First-principles data

F-decorated V_O near the interface between amorphous Al₂O₃ and the (-201) face of β-Ga₂O₃, z = 1.4 Å into amorphous Al₂O₃, with z = 0 at interface 1
functional: DFT-HSE06
remark: one site in one model; a lower structure may be missing; not checked against measurements
binding energy (positive if bound) relative to interstitial F 5.2 Å into the amorphous Al2O3 (Fermi level at the VBM of β-Ga2O3): 3.73 eV
binding energy (positive if bound) relative to interstitial F 5.2 Å into the amorphous Al2O3 (Fermi level at mid-gap of β-Ga2O3): 3.73 eV